Computed values

According to the RPA on formation and cohesion (on r²SCAN's orbitals), tetragonal Cu8As (I4/mmm) has a RPA cohesive energy of 3.21 eV per atom.

At the DFT-r2SCAN level, α-MoSi2 (I4/mmm) shows an elastic shear modulus of 196 GPa and a Young's modulus of 454 GPa. Experimentally, MoSi2 (I4/mmm) has a shear modulus of 162.9 GPa (tetragonal, 298 K, about 95% dense, 5.966 g/cc) and a Young's modulus of 406.9 GPa (ceramic, about 5% porosity, sintered).

According to DFT-r2SCAN, orthorhombic PrRh5P2 (Immm) (remark: 4f moments left out) has a net magnetization of 0.0 μB/atom.

According to DFT-HSE06, rhombohedral ScInTe3 (R3m) has a calculated band gap of 0.6 eV.

At the DFT-r2SCAN level, tetragonal Li2CdGeTe4 (I-42m) shows an elastic shear modulus of 12 GPa and a Young's modulus of 31 GPa.

According to DFT-PBEsol, Tb5Ga2Bi2 (Cmce) has an elastic shear modulus of 24 GPa and a Young's modulus of 63 GPa.

At the DFT-r2SCAN level, ZnAl2GeN4 (Pmn21) shows an optical dielectric constant calculated with r2SCAN of 4.79.

At the r²SCAN+rVV10 level, cubic perovskite AgMgF3 shows a mean atomic volume of 12 A^3/atom.

At the r²SCAN+rVV10 level, Ca2SBr2 (P-3m1) shows a r2SCAN Boltzmann-transport lattice thermal conductivity κl along the best-conducting direction at 300 K of 6.04 W m-1 K-1.

At the DFT-r2SCAN level, monoclinic Ag6Au3In (P21/m) shows a heat of formation of -0.1 eV per atom.

According to DFT-r2SCAN, Cs2ZnI4 (Pnma) has a density of 4.16 g/cc, a ΔE vs. competing phases of -9 meV atom⁻¹ and a cohesive energy per atom of 2.50 eV per atom.

At the DFT-r2SCAN level, monoclinic ScTi2O5 (C2/c) shows a heat of formation of -3.4 eV per atom.

According to DFT-r2SCAN, Co2MnAl (Fm-3m) has a density of 7.31 g/cc, a ΔE vs. competing phases of 8 meV atom⁻¹, a cohesive energy per atom of 4.42 eV per atom and an electronic density of states at the Fermi level N(EF) of 0.41 per eV per atom.

According to HSE06+D3, BaPdS2 (Cmcm) has a net magnetization of 0.0 μB/atom.

According to DFT-r2SCAN, the (11-1) facet of monoclinic HfSnO4 (P2/c) has a surface energy per unit area of 1.4 J m-2.

According to r²SCAN+rVV10, monoclinic Nb2PtTe6 (C2/m) has a bulk modulus B0 of 33 GPa.